First-principles data

DFT-PBEsol predicts that neutral Zr on the Hf site (ZrHf) in hafnium zirconium titanium silicide HfZrTi2Si8 (Pmm2) (48-atom cell) has a mean density of states in a window of roughly ±0.4 eV centred on E_F of 0.270 states/eV per atom.

DFT-r2SCAN gives Nb6CS7 (Pm) (far pair) a lattice constant a of 9.456 angstrom, a unit cell dimension b of 6.821 angstrom, a unit-cell edge length c of 9.638 angstrom and a shortest C···C pair distance d_min of 4.362 angstrom.

HISS gives Y on the Sn site (YSn) in delta-AuSn (25% Y) a mean density of states in a window of roughly ±0.4 eV centred on E_F of 0.334 states/eV per atom.

HISS gives a (100) slab of K3OBr (P4/mbm) (18.2 Å film) a calculated E_g of 1.98 eV.

DFT-r2SCAN predicts that neutral Cu on the Ga site (CuGa) (next to 6 Cu) in intermetallic Hf2NiCu3Ga2 (P3m1) (32-atom cell, from the pure elements) has an E_f of 0.95 eV.

r2SCAN-L gives an atomically thin sheet of HfSbSe4 (C2/m) (1 layer) (remark: doubtful) a work function of 5.61 eV.

PET-OMat-S (machine-learned potential) gives intermetallic Ti6CrMn5 (Cmmm) a formation energy from the elements of -0.22 eV/atom.

DFT-r2SCAN predicts that the (001) surface of Rh4Ni (Immm) (6.6 Å film) (remark: doubtful) has a magnetic moment of 0.94 μ_B/atom.

DFT-PBEsol gives the (11-20) surface of NiCuAl3 (R3m) (6.9 Å film) a specific surface energy of 1.48 J m-2.

BEEF-vdW gives a (11-20) slab of yttrium hafnium nitride Y2HfN3 (P-3m1) (10.0 Å film) a work function of 3.13 eV.

B1WC predicts that Cs4Cu2SbBi (Amm2) has a calculated largest spacing between adjacent energy levels near the Fermi level of 1.676 eV and a calculated energy gap between occupied and unoccupied states of 1.676 eV.

r2SCAN+SOC predicts that a (0001) slab of barium ruthenium nitride Ba3RuN3 (P63/m) (8.2 Å film) has a work function of 2.43 eV.

MS0 gives Sn2Si4C3Ge3 (P1) a mean density of states in a window of roughly ±0.4 eV centred on E_F of 0.174 states/eV per atom.

DFT-r2SCAN predicts that intermetallic Pd9CuZn2 (P4/mmm) has a lattice constant a of 3.871 angstrom and a unit-cell edge length c of 11.52 angstrom.

optB88-vdW predicts that a (100) slab of barium iridium arsenide BaIr2As2 (I4/mmm) (4.0 Å film) has a work function of 4.27 eV.

PET-MAD-S 1.6 (machine-learned potential) gives neutral Mg on the Si site (MgSi) (3-fold site) in magnesium lanthanum silicide MgLaSi2 (I41/amd) (32-atom cell, from the pure elements) an E_f of 0.64 eV.

DFT-PBEsol predicts that a (100) slab of silver copper indium selenide Ag2CuInSe4 (I-42m) (10.7 Å film) has a specific surface energy of 0.35 J m-2.

DFT-HSE06 predicts that Cl substituting for S (next to 4 Cd) in CdHgS2 (P3m1) (1 in 16) (remark: doubtful: it includes the strain energy of another functional's geometry) has a substitution energy of 0.46 eV.

DFT-r2SCAN predicts that a (100) slab of calcium hafnium zirconium nitride Ca3HfZr2N6 (C2/m) (14.1 Å film) has an EA of 2.46 eV.

DFT (LDA) gives Mo2S2SeTe (C2/m) a calculated E_g of 0.69 eV.

DFT-HSE06 predicts that the strontium chromium manganese fluoride SrCrMn2F8 (Cmmm) (remark: not the ground state) has a maximum site-projected spin moment of 4.463 μ_B.

HISS predicts that the (010) surface of LiFeAl2O6 (C2/m) (8.4 Å film) (remark: not the ground state) has an EA of 4.96 eV.

DFT (LDA) predicts that a (010) film of ScAsTe (about 8 Å thick (on the ordered crystal's own axes)) has a work function of 4.59 eV.

DFT-HSE06 predicts that intermetallic Ir4Cu (I4/m) has a bulk modulus of 338 GPa.